Calculations on the Os-rich (1 1 1) antiphase boundary with displacement vector 1/2[1 -1 1] in CsCl-type OsAl with r²SCAN yield an excess volume per area (against the perfect crystal with as many atoms) of 0.19 Å, a shortest Al-Al distance of 2.87 Å, a shortest Al-Os distance of 2.55 Å and a shortest Os-Os distance of 2.63 Å. Calculations on the removal of one surface atom as Cu(g) on initially bare Cu(110), after adsorbing 1.4 I per nm² (0.72 nm² cell) with rev-vdW-DF2//r2SCAN+rVV10 (remark: not checked against measurements; an upper bound) yield a removal energy (at the easiest site found, with any ligands taken from the surface) of 3.82 eV. Calculations on the aqueous cleavage of the Si-Si bond of SiH(OH)-Si on an edge of a ten-atom cage cut from silicon and capped with H, as on a (100) face (a cluster model of silicon) by HF2⁻ (3 further explicit waters, etchant at 1 mol/L, associative path) with ωB97M-V/SMD//B3LYP-D4 (remark: this method missed its lab check; the vibrations don't confirm a saddle) yield a Gibbs energy barrier at 25 °C (largest rise from the reactants or any minimum reached first) of 51.3 kJ/mol, a log10 of the Eyring rate per bond in s⁻¹ (25 °C, 1 mol/L of etchant) of 3.8 and a log10 of the second-order Eyring rate constant per bond in L mol⁻¹ s⁻¹ (25 °C, dilute limit) of 3.8. Calculations on the elementary step OBO* + * → BO* + O* on Rh(211) with rev-vdW-DF2 (remark: this method missed its lab check; the barrier may be too low, as DFT didn't follow the whole path) yield an activation barrier from the adsorbed reactant of 1.50 eV.